DFT results

Sn2Sb2Te3Se2 in Cm by B3LYP (remark: doubtful: the cell and its end members may not have kept one structure) -> ΔE_mix vs. Cm Sn2Sb2Se5 and Cm Sn2Sb2Te5 26.76 meV/atom